Simulation summary

Q: What does ωB97M-V/SMD//B3LYP-D4 with no outer waters give for the dication [Ru(C2H6NO)(H2O)4]²⁺ in water (octahedral, doublet, ligand bound by 1 alcohol O and 1 amine N; ligand, in any protonation state: ethanolamine)?
A: The partial charge on Ru from IAO population analysis is 1.27 e, the intrinsic atomic orbital charge on the ethanolamine ligand is -0.08 e, the mean IAO partial charge on the H₂O ligands is 0.20 e, the highest IAO charge on any H atom is 0.449 e and the atomic spin population of ruthenium is 0.83.

Task: estimate the ωB97M-V/SMD//B3LYP-D4 with no outer waters result for aqueous [Ru(C2H2O2S)(H2O)4]⁺ (octahedral, doublet, ligand bound by 1 carboxyl O and 1 thiol S; ligand, in any protonation state: thioglycolate).
Answer: partial charge on Ru from IAO population analysis 1.09 e, intrinsic atomic orbital charge on the thioglycolate ligand -0.85 e, mean IAO partial charge on the H₂O ligands 0.19 e, highest IAO charge on any H atom 0.446 e and atomic spin population of ruthenium 0.74

Task: estimate the ωB97M-V/SMD//B3LYP-D4 with no outer waters result for aqueous [Ru(NH3)5(OH)]⁺ (octahedral, singlet).
Answer: partial charge on Ru from IAO population analysis 0.73 e, mean IAO partial charge per coordinated ammonia molecule 0.20 e, IAO partial charge of the OH ligand -0.75 e and highest IAO charge on any H atom 0.344 e

Task: estimate the ωB97M-V/SMD//B3LYP-D4 with no outer waters result for the aqueous [Ru(SO4)2(H2O)4]⁻ ion (octahedral, doublet, ligand bound by 2 sulfuryl O; ligand, in any protonation state: sulfate).
Answer: partial charge on Ru from IAO population analysis 1.35 e, IAO ligand charge q(SO4), mean per ligand -1.45 e, mean IAO partial charge on the H₂O ligands 0.14 e, highest IAO charge on any H atom 0.440 e and atomic spin population of ruthenium 0.90

Task: estimate the ωB97M-V/SMD//B3LYP-D4 with no outer waters result for the dication [Ru(NH3)6]²⁺ in water (octahedral, S = 0).
Answer: partial charge on Ru from IAO population analysis 0.71 e, mean IAO partial charge per coordinated ammonia molecule 0.22 e and highest IAO charge on any H atom 0.323 e

Task: estimate the ωB97M-V/SMD//B3LYP-D4 with no outer waters result for the dication [Ru(C6H4NO2)(H2O)4]²⁺ in water (octahedral, doublet, ligand bound by 1 carboxyl O and 1 ring N; ligand, in any protonation state: picolinate).
Answer: partial charge on Ru from IAO population analysis 1.36 e, intrinsic atomic orbital charge on the picolinate ligand -0.28 e, mean IAO partial charge on the H₂O ligands 0.23 e, highest IAO charge on any H atom 0.456 e and atomic spin population of ruthenium 0.92

Task: estimate the ωB97M-V/SMD//B3LYP-D4 with no outer waters result for aqueous-phase [Ru(C3H2O4)(OH)(H2O)3] (octahedral, doublet, ligand bound by 2 carboxyl O; ligand, in any protonation state: malonate).
Answer: partial charge on Ru from IAO population analysis 1.32 e, intrinsic atomic orbital charge on the malonate ligand -1.38 e, mean IAO partial charge on the H₂O ligands 0.18 e, IAO partial charge of the OH ligand -0.49 e, highest IAO charge on any H atom 0.443 e and atomic spin population of ruthenium 0.86

Q: What does ωB97M-V/SMD//B3LYP-D4 with no outer waters give for [Ru(C6H4N3)(H2O)5]⁺ in aqueous solution (octahedral, singlet, ligand bound by 1 ring N; ligand, in any protonation state: benzotriazole)?
A: The partial charge on Ru from IAO population analysis is 0.89 e, the intrinsic atomic orbital charge on the benzotriazole ligand is -0.62 e, the mean IAO partial charge on the H₂O ligands is 0.15 e and the highest IAO charge on any H atom is 0.435 e.

Q: What does ωB97M-V/SMD//B3LYP-D4 with no outer waters give for aqueous [RuF(OH)(H2O)4]⁺ (octahedral, doublet)?
A: The partial charge on Ru from IAO population analysis is 1.39 e, the fluorine ligand partial charge from intrinsic atomic orbital analysis is -0.67 e, the mean IAO partial charge on the H₂O ligands is 0.19 e, the IAO partial charge of the OH ligand is -0.49 e, the highest IAO charge on any H atom is 0.446 e and the atomic spin population of ruthenium is 0.86.

Q: What does ωB97M-V/SMD//B3LYP-D4 with no outer waters give for aqueous-phase [RuOF3(OH)(H2O)] (distorted octahedral coordination, spin singlet)?
A: The partial charge on Ru from IAO population analysis is 2.02 e, the IAO atomic charge averaged over the F ligands is -0.56 e, the IAO charge on the oxo ligand is -0.21 e, the q_IAO(H2O ligand) is 0.13 e, the IAO partial charge of the OH ligand is -0.26 e and the highest IAO charge on any H atom is 0.436 e.

Task: estimate the ωB97M-V/SMD//B3LYP-D4 with no outer waters result for aqueous [Ru(NH2OH)2(H2O)4]³⁺ (octahedral, doublet, ligand bound by 1 O on N and 1 amine N, protonated at O on N and amine N; ligand, in any protonation state: hydroxylamine).
Answer: partial charge on Ru from IAO population analysis 1.34 e, IAO ligand charge q(NH2OH), mean per ligand 0.39 e, mean IAO partial charge on the H₂O ligands 0.22 e, highest IAO charge on any H atom 0.453 e and atomic spin population of ruthenium 0.89

Task: estimate the ωB97M-V/SMD//B3LYP-D4 with no outer waters result for aqueous [Ru(C3H4N2)2(H2O)4]³⁺ (octahedral, doublet, ligand bound by 2 ring N, protonated at ring N ×2; ligand, in any protonation state: imidazole).
Answer: partial charge on Ru from IAO population analysis 1.33 e, mean intrinsic atomic orbital charge per imidazole ligand 0.40 e, mean IAO partial charge on the H₂O ligands 0.22 e, highest IAO charge on any H atom 0.450 e and atomic spin population of ruthenium 0.92